Within optB88-vdW//rev-vdW-DF2, *Ru(CH2CHCH2)2 + *O → *Ru(CH2CHCH2)(CH2CHCH) + *OH on Ru(0001) (remark: the same calculation in rev-vdW-DF2 missed its lab check; a lower path, on which other bonds change too, may exist; the barrier may be far too high, as the path may not begin at the reactant's lowest pose) is found to have a ΔE‡ from the separately adsorbed reactants of 1.65 eV.